| Compound | Symmetry | Theory | Volume [Å³/atom] |
|---|---|---|---|
| Ba2TiPbO6 | Amm2 | GGA-PBEsol | 14.5 |